crystal; system; theory; remark; infrared band strength per cell for out-of-plane polarisation [km/mol]
amorphous SiO2 with 4.1 OH per nm²; "band of the bend of OH bonded to Si (mixed with the Si-O stretch of OH bonded to Si; motion of the slab's own bonds; the lower in wavenumber of 2 such; one mode per cell) at the reacting site before the step O-H* + Si(nPr)Cl3 → O-Si(nPr)Cl2* + HCl, 1.5 nm² cell"; rev-vdW-DF2; "not checked against measurements; one small patch, and a learned potential made the glass; less sure, as it couples to atoms that were held"; 20